Relaxed structures from a DFT study of gaseous V(SiMe3)Cl3; name: trichloro(trimethylsilyl)vanadium

They can include metastable forms and fragments. An ion may have rearranged or come apart. Learned potentials proposed many of the starting structures.

The neutral form of V(SiMe3)Cl3 (3 C, 3 Cl, 9 H, 1 Si and 1 V atoms, doublet), relaxed in ωB97X-D3(BJ):
17
pbc="F F F"
V 1.479 1.716 -0.424
C -1.831 0.56 -0.253
Si -0.109 -0.112 0.001
C 0.291 -1.497 -1.183
C 0.174 -0.623 1.774
H -1.991 0.866 -1.297
H -2.571 -0.219 -0.003
H -2.015 1.429 0.397
H 1.338 -1.817 -1.077
H -0.357 -2.364 -0.969
H 0.124 -1.191 -2.227
H -0.516 -1.447 2.025
H -0.017 0.21 2.466
H 1.204 -0.976 1.929
Cl 0.775 2.972 1.177
Cl 0.787 1.912 -2.433
Cl 3.234 0.579 0.095

The cation of V(SiMe3)Cl3 (3 C, 3 Cl, 9 H, 1 Si and 1 V atoms, charge +1, triplet), relaxed in ωB97X-D3(BJ):
17
pbc="F F F"
V 1.938 1.002 -1.275
C -2.15 0.514 -0.014
Si -0.437 0.05 0.449
C 0.478 -0.827 -0.948
C -0.13 -0.723 2.084
H -2.184 1.04 -0.98
H -2.77 -0.396 -0.092
H -2.598 1.162 0.755
H 1.532 -1.115 -0.734
H 0.002 -1.814 -1.074
H 0.353 -0.39 -1.964
H -0.633 -1.703 2.128
H -0.54 -0.097 2.892
H 0.944 -0.875 2.269
Cl 0.688 1.926 0.471
Cl 1.588 1.838 -3.202
Cl 3.919 0.408 -0.767

The anion of V(SiMe3)Cl3 (3 C, 3 Cl, 9 H, 1 Si and 1 V atoms, charge -1, triplet), relaxed in ωB97X-D3(BJ):
17
pbc="F F F"
V 1.53 1.773 -0.449
C -1.861 0.475 -0.212
Si -0.058 -0.065 0.017
C 0.22 -1.548 -1.131
C 0.098 -0.711 1.792
H -2.031 0.821 -1.244
H -2.562 -0.353 -0.002
H -2.1 1.312 0.465
H 1.244 -1.937 -1.012
H -0.491 -2.366 -0.918
H 0.098 -1.246 -2.184
H -0.613 -1.533 1.99
H -0.097 0.099 2.514
H 1.12 -1.082 1.976
Cl 0.925 3.32 1.07
Cl 1.069 2.275 -2.595
Cl 3.51 0.766 -0.078

The neutral form of V(SiMe3)Cl2 (3 C, 2 Cl, 9 H, 1 Si and 1 V atoms, triplet), relaxed in ωB97X-D3(BJ):
16
pbc="F F F"
V 2.013 0.787 1.261
C -1.502 1.037 0.501
Si -0.015 0.011 0.005
C -0.292 -1.795 0.426
C 0.333 0.202 -1.828
H -1.342 2.103 0.278
H -1.706 0.947 1.579
H -2.396 0.699 -0.05
H 0.58 -2.405 0.145
H -0.476 -1.937 1.503
H -1.171 -2.179 -0.119
H -0.535 -0.145 -2.414
H 0.523 1.253 -2.097
H 1.21 -0.392 -2.127
Cl 1.312 2.402 2.546
Cl 3.465 -0.586 0.391

The cation of V(SiMe3)Cl2 (3 C, 2 Cl, 9 H, 1 Si and 1 V atoms, charge +1, quartet), relaxed in ωB97X-D3(BJ):
16
pbc="F F F"
V 2.67 -0.415 0.143
C -1.407 1.521 0.802
Si -0.276 0.152 0.336
C -0.973 -1.534 0.126
C 0.87 0.627 -1.09
H -0.868 2.468 0.953
H -1.947 1.274 1.73
H -2.155 1.669 0.006
H -0.184 -2.276 -0.074
H -1.526 -1.844 1.026
H -1.676 -1.541 -0.724
H 0.204 0.866 -1.936
H 1.456 1.552 -0.933
H 1.477 -0.183 -1.56
Cl 1.163 -0.004 1.957
Cl 3.172 -2.332 -0.761

The anion of V(SiMe3)Cl2 (3 C, 2 Cl, 9 H, 1 Si and 1 V atoms, charge -1, quartet), relaxed in ωB97X-D3(BJ):
16
pbc="F F F"
V 2.185 0.896 1.235
C -1.499 1.105 0.37
Si 0.1 0.121 0.019
C -0.365 -1.671 0.487
C 0.2 0.073 -1.888
H -1.405 2.149 0.026
H -1.702 1.135 1.454
H -2.374 0.656 -0.136
H 0.457 -2.364 0.236
H -0.551 -1.756 1.571
H -1.273 -2.008 -0.046
H -0.719 -0.351 -2.334
H 0.344 1.085 -2.304
H 1.057 -0.541 -2.213
Cl 1.547 1.529 3.366
Cl 3.997 -0.056 0.158
